{"compound": "hexagonal BiGaMn6", "space_group": "P-6m2, hexagonal", "method": "DFT (PBE)", "net magnetization [μ_B/atom]": 1.34}
{"compound": "HfZrSi2O8", "space_group": "Pmmm", "method": "MACE-MPA-0 (machine-learned potential)", "enthalpy of formation [eV/atom]": -2.91}
{"compound": "Cs2TlMnF6", "space_group": "Fm-3m", "method": "vdW-DF-C09", "near-Fermi-level density of states (DOS, window half-width ≈ 0.2 eV) [states/eV per atom]": 0.329, "spin polarization near EF [%]": 100, "maximum spin magnetic moment on a single atom [μ_B]": 3.662}
{"compound": "monoclinic ordered W0.75Mo0.25STe", "space_group": "Pm, monoclinic", "system": "+3% uniaxial strain along [010]", "method": "r2SCAN+D3(BJ)", "near-Fermi-level density of states (DOS, window half-width ≈ 0.4 eV) [states/eV per atom]": 0.266, "E_strain [meV per atom]": 7.886, "uniaxial stress (+ tensile, − compressive) [GPa]": 3.735}
{"compound": "CaRu2HfO6", "space_group": "R32", "method": "MACE-MPA-0 (machine-learned potential)", "cell volume per atom [Å^3/atom]": 11.2}
{"compound": "SrFeCO2", "space_group": "P4/mmm", "system": "+1.5% uniaxial strain along [001]", "method": "DFT (PBE)", "cell volume per atom [Å^3/atom]": 12.1}
{"compound": "orthorhombic MoW2NbSe8", "space_group": "Imm2, orthorhombic", "system": "+2.25% biaxial strain in the (010) plane", "method": "GFN1-xTB (tight binding)", "cell volume per atom [Å^3/atom]": 19.4}
{"compound": "wurtzite SiGe", "space_group": "P63mc", "system": "+1.2% biaxial strain in the (11-20) plane", "method": "PBE0", "calculated minimum vertical band gap [eV]": 1.722}
{"compound": "tetragonal Sn2ZnO3", "space_group": "P4/nmm, tetragonal", "method": "rev-vdW-DF2", "unit-cell parameter a [Å]": 3.904, "lattice constant c [Å]": 13.63, "crystallographic density Dx [g cm⁻³]": 5.608, "mean nearest-neighbour distance [Å]": 2.174}
{"compound": "orthorhombic ordered Ta0.75Nb0.25C", "space_group": "Pmm2, orthorhombic", "system": "+0.5% uniaxial strain along [001]", "method": "DFT (PBE)", "unit-cell parameter a [Å]": 3.050, "unit-cell parameter b [Å]": 5.751, "lattice constant c [Å]": 5.320, "crystallographic density Dx [g cm⁻³]": 12.17, "mean nearest-neighbour distance [Å]": 2.275, "smallest first-neighbour distance of niobium [Å]": 2.281}
{"compound": "rhombohedral AlMo", "space_group": "R-3m, rhombohedral", "method": "r2SCAN+rVV10", "cell volume per atom [Å^3/atom]": 15.4}
{"compound": "tetragonal Ni9Fe2Mn", "space_group": "P4/mmm, tetragonal", "system": "+2.25% biaxial strain in the (001) plane", "method": "DFT (PBEsol)", "cell volume per atom [Å^3/atom]": 10.9}
{"compound": "L21 Fe2MnGe", "method": "DFT (PBEsol)", "remark": "not the ground state", "cell volume per atom [Å^3/atom]": 11.2}
{"compound": "orthorhombic InLiOTe", "space_group": "Pmm2, orthorhombic", "system": "+1.6% biaxial strain in the (001) plane, other dimensions held", "method": "DFT (PBE)", "near-Fermi-level density of states (DOS, window half-width ≈ 0.2 eV) [states/eV per atom]": 0.233, "average vF [10⁵ m/s]": 4.359}
{"compound": "wurtzite CdTe", "space_group": "P63mc", "method": "RPBE+D3", "lowest ω_opt(Γ) (< 0 if imaginary) [cm^-1]": 13.86}
{"compound": "trigonal SnVSe4", "space_group": "P3m1, trigonal", "system": "at 1.5 GPa", "method": "DFT (PBE)", "calculated bandgap energy [eV]": 0.00}